DFT results

According to DFT (LDA), an arsenic atom occupying an antimony lattice site in ordered In0.75Al0.25P0.5Sb0.5 in Cmm2, no. 35 (1 in 8) has a computed electronic gap between occupied and empty levels of 0.000 eV.

According to AM05, a rhenium atom occupying a cobalt lattice site in Mn2CoAl in F-43m, no. 216 (1 in 8) (remark: doubtful: the moment doesn't fit the electron count, so bands are partly filled on this k-mesh) has a computed electronic gap between occupied and empty levels of 0.000 eV.

According to DSH, Al substituting for V in CaV2O5 in Pmmn (1 in 8) has a computed electronic gap between occupied and empty levels of 3.716 eV, a total spin moment per cell of 0.000 Bohr magnetons and a maximum local spin moment of 0.824 Bohr magnetons.

According to HISS, a niobium atom occupying a vanadium lattice site in MgVO3 in Cmcm, no. 63 (1 in 8) has a computed electronic gap between occupied and empty levels of 2.663 eV, a total spin moment per cell of 8 Bohr magnetons and a maximum local spin moment of 0.817 Bohr magnetons.

At the DFT-HSE06 level, a nitrogen atom occupying a sulfur lattice site (site 2 of 2) in CsScS2 in R3m, no. 160 (1 in 14) (remark: doubtful: a missing or small moment may come from starting with too little spin, or none) shows a computed electronic gap between occupied and empty levels of 0.000 eV.

According to DFT (LDA), a neutral cadmium antisite on the magnesium site in ordered CsMg0.5Cd0.5Bi in P-4m2, no. 115 (24-atom cell) has a computed electronic gap between occupied and empty levels of 0.000 eV.

At the rev-vdW-DF2 level, an antimony atom occupying a germanium lattice site (site 2 of 5) in ordered Sn0.3125Ge0.3125Si0.375 in Cm, no. 8 (10% Sb) shows a computed electronic gap between occupied and empty levels of 0.000 eV.

According to DFT-PBEsol, a neutral gallium antisite on the antimony site (next to 1 Al and 3 Ga) in Ga4Al2P3Sb3 in Pm, no. 6 (24-atom cell) has a computed electronic gap between occupied and empty levels of 0.000 eV.

At the DSH level, a silicon atom occupying a boron lattice site in AlBNP in P3m1, no. 156 (1 in 9) shows a computed electronic gap between occupied and empty levels of 0.000 eV.

At the rVV10 level, Hg substituting for Ga in InGaSe3 in C2/m (1 in 6) (remark: doubtful: the moment doesn't fit the electron count, so bands are partly filled on this k-mesh) shows a computed electronic gap between occupied and empty levels of 0.000 eV.

At the DFT-HSE06 level, a neutral potassium vacancy defect (next to 4 Au and 2 I) in K5AuI4 in I4/mmm, no. 139 (30-atom cell) shows a computed electronic gap between occupied and empty levels of 0.000 eV.

At the DFT-r2SCAN level, Cr substituting for Ti in half-Heusler TiPtGe in F-43m (25% Cr) shows a computed electronic gap between occupied and empty levels of 0.000 eV.

At the r²SCAN+rVV10 level, a niobium atom occupying a lead lattice site (6-fold site) in minium (red lead) (1 in 12) shows a computed electronic gap between occupied and empty levels of 0.000 eV.

According to HISS, a sodium atom occupying a tin lattice site in LiNbO3-type zinc metastannate (12.5% Na) has a computed electronic gap between occupied and empty levels of 2.605 eV, a total spin moment per cell of 3 Bohr magnetons and a maximum local spin moment of 0.824 Bohr magnetons.

At the DFT-PBEsol level, a neutral Si-on-Ge antisite (site 3 of 5) in Sn2Ge5Si in Pmm2 (32-atom cell) shows a computed electronic gap between occupied and empty levels of 0.000 eV.

At the SOGGA level, Co substituting for Ge in Cu2ZnGeTe4 in I-42m (1 in 4) (remark: doubtful: the moment doesn't fit the electron count, so bands are partly filled on this k-mesh) shows a computed electronic gap between occupied and empty levels of 0.000 eV.

At the DFT (LDA) level, a cadmium atom occupying an indium lattice site in ScInS2 in R-3m, no. 166 (1 in 7) shows a computed electronic gap between occupied and empty levels of 0.000 eV.

At the HSE06+D3(BJ) level, a neutral sulfur vacancy defect (site 6 of 8) in ordered Hf0.5Zr0.25Ti0.25S2 in P3m1, no. 156 (36-atom cell) shows a computed electronic gap between occupied and empty levels of 0.215 eV, a total spin moment per cell of 2 Bohr magnetons and a maximum local spin moment of 0.603 Bohr magnetons.

According to HSE12s, Ge substituting for W in 2H-WTe2 in P63/mmc (1 in 8) has a computed electronic gap between occupied and empty levels of 0.000 eV.

At the DFT-PBEsol level, Bi substituting for S in Mg2AgInS4 in I-42m (25% Bi) shows a computed electronic gap between occupied and empty levels of 0.000 eV.

At the DFT-r2SCAN level, NaMg7C12 in C2/m, no. 12 (close pair) (remark: doubtful) shows a computed electronic gap between occupied and empty levels of 0.070 eV.

At the WC level, CdHgSTe in Cm (under +1.5% of biaxial strain in the (11-20) plane (on the ordered crystal's own axes)) shows a computed electronic gap between occupied and empty levels of 0.000 eV.

According to r²SCAN+rVV10, a magnesium atom occupying a ruthenium lattice site in RuAl2 in I4/mmm, no. 139 (1 in 9) has a computed electronic gap between occupied and empty levels of 0.031 eV.

At the DFT-PBEsol level, an antimony atom occupying a tin lattice site (next to 1 Ge and 3 Si) in SnGe3Si3 in R3m, no. 160 (16.7% Sb) shows a computed electronic gap between occupied and empty levels of 0.000 eV.